First-principles data

| crystal | space group | system | functional | formation energy [eV] |
|---|---|---|---|---|
| Ti3NTe | Cmcm | neutral H interstitial, 30-atom cell, from the pure elements | SevenNet-0 (machine-learned potential) | -0.23 |